Simulation summary

formula; symmetry; method; result
Sc2BaO4; Pnma, No. 62; DFT (r2SCAN); "nearest-neighbour Sc–O distance 2.06 Å; nearest-neighbour Ba–O distance 2.64 Å"
Mn2La2O3Se2; I4/mmm, No. 139; DFT (r2SCAN); volume 18.0 Å³ per atom
AuPtBa2; P21/m, No. 11; DFT (r2SCAN); ρλ product along the least favorable axis 26.3 ×10⁻¹⁶ Ω m²
Zn2Cu3; Fdd2, No. 43; DFT (r2SCAN); "shear modulus μ 49.6 GPa; elastic modulus 133 GPa; Poisson ratio (ν) 0.34; density 8.68 g/cm^3; inverse volume compressibility 139 GPa; universal anisotropy index (5G_V/GR + KV/KR − 6) 1.3"
V4SnO12; C2, No. 5; DFT (r2SCAN); average electron effective mass 6.90 mₑ
PtPdZr2; Amm2, No. 38; DFT (r2SCAN); "4d orbital population per Zr atom (occupied states) 2.9; centroid of the occupied Zr 4d PDOS (EF = 0) -2.56 eV; 4d orbital population per Pd atom (occupied states) 9.1; centroid of the occupied Pd 4d PDOS (EF = 0) -4.02 eV; 5d orbital population per Pt atom (occupied states) 8.8; centroid of the occupied Pt 5d PDOS (EF = 0) -4.16 eV"
ScFeSr3O6; R-3c, No. 167; r2SCAN+U; net magnetic moment μ 0.00 μ_B/atom
TcNaCsCl6; P-31c, No. 163; r2SCAN+rVV10; "in-plane (ab) hole effective mass 6.1 mₑ; hole effective mass along the c axis 24 mₑ"
BiScYTe; R3m, No. 160; r2SCAN+rVV10; "reflectance trough wavelength 530 nm; dip reflectivity R_dip 34 %"
Al12Co4Y3; P63/mmc, No. 194; DFT (r2SCAN); "perceptual lightness L* 78; CIE 1976 a* coordinate 1; CIELAB yellow-blue coordinate b* 1; CIELAB chroma C* 1"
Ag4Ba2Sb3As; P-4m2, No. 115; r2SCAN+rVV10; "EFG Vzz (Ba) 1.85 ×10²¹ V/m²; asymmetry parameter of the electric field gradient at Ba 0.27; magnitude of CQ(Ba) 10.5 MHz; highest zero-field quadrupole resonance frequency of the Ba nuclei 5.33 MHz; EFG Vzz (As) -20.9 ×10²¹ V/m²; asymmetry parameter of the electric field gradient at As 0.00"
Cu19Ce5P12; P31m, No. 157; DFT (r2SCAN); volume 15.1 Å³ per atom
PdPtSb2; P-3m1; DFT (r2SCAN); "Pd 4d PDOS at EF (states/eV/Pd atom) 0.36; Pt 5d PDOS at EF (states/eV/Pt atom) 0.31; Sb 5s PDOS at EF (states/eV/Sb atom) 0.091; Sb 5p PDOS at EF (states/eV/Sb atom) 0.45"
Al2Zn3; Fddd, No. 70; DFT (r2SCAN); "ħω_p 8.81 eV; root mean square (RMS) electron velocity on the Fermi surface 13.4 ×10⁵ m/s; ρ0λ product 9.29 ×10⁻¹⁶ Ω m²; ωp,min 6.35 eV; largest principal plasma frequency 9.97 eV; product of bulk resistivity and mean free path (ρ0λ) along the optimal axis 7.45 ×10⁻¹⁶ Ω m²"
In3AgP2Se2; P-4m2, No. 115; r2SCAN+rVV10; "4d orbital population per Ag atom (occupied states) 9.8; mean energy of the filled silver 4d states measured from the valence band edge -3.25 eV; 5s orbital population per In atom (occupied states) 1.0; mean energy of the filled indium 5s states measured from the valence band edge -6.37 eV; 5p orbital population per In atom (occupied states) 1.6; 3p orbital population per P atom (occupied states) 3.9"
Pb9O4Br10; P4/n, No. 85; r2SCAN+rVV10; "in-plane (ab) hole effective mass 3.9 mₑ; hole effective mass along the c axis 2.7 mₑ"